First-principles data

1. monoclinic SnLa3O3 [C2/m, No. 12], gallium substitutional on tin, on 1 of 4 sublattice sites: HSE03 (remark: doubtful: the average over energy may be far from the value at the Fermi level itself, and can even change the other way) electronic density of states near the Fermi level (within about 0.4 eV) 0.157 states/eV per atom
2. monoclinic Mo10Ta [C2/m, No. 12]: optPBE-vdW electronic density of states near the Fermi level (within about 0.4 eV) 0.619 states/eV per atom
3. monoclinic AlTl8 [C2/m, No. 12]: PBEsol electronic density of states near the Fermi level (within about 0.4 eV) 0.444 states/eV per atom
4. trigonal Al6CuPt3 [P3m1, No. 156], neutral boron at an interstitial site, calculated in a cell of 40 atoms: PBEsol electronic density of states near the Fermi level (within about 0.4 eV) 0.192 states/eV per atom
5. hexagonal AlTa4C3 [P6_3/mmc, No. 194]: HSE06 electronic density of states near the Fermi level (within about 0.4 eV) 0.267 states/eV per atom
6. Zr4Ru5Ga [P4/mmm]: BEEF-vdW electronic density of states near the Fermi level (within about 0.4 eV) 0.326 states/eV per atom
7. monoclinic Sn2ZnBa [C2/c, No. 15], silver substitutional on zinc, on 1 of 8 sublattice sites: r2SCAN electronic density of states near the Fermi level (within about 0.4 eV) 0.294 states/eV per atom
8. hexagonal BaSi2 (barium silicide) [P6/mmm, No. 191], magnesium substitutional on silicon, on 1 of 24 sublattice sites: r2SCAN (remark: doubtful: the cells may differ in a second way, such as a distortion that only some of them made, so their differences needn't come from the stated change) electronic density of states near the Fermi level (within about 0.4 eV) 0.445 states/eV per atom
9. tetragonal CoRhScSi2 [I-4m2, No. 119]: optB88-vdW electronic density of states near the Fermi level (within about 0.4 eV) 0.512 states/eV per atom
10. Mo7Ni [Im-3m], Co substituting for Ni, 1 in 4: TM electronic density of states near the Fermi level (within about 0.4 eV) 0.851 states/eV per atom, near-EF spin polarization -1.00 %, maximum site-projected spin moment 1.488 μB
11. hexagonal Ga2Ni4YLa [P-6m2, No. 187]: TM electronic density of states near the Fermi level (within about 0.4 eV) 0.673 states/eV per atom
12. tetragonal Rh2TiGe [I4/mmm, No. 139]: HSE06 electronic density of states near the Fermi level (within about 0.4 eV) 0.195 states/eV per atom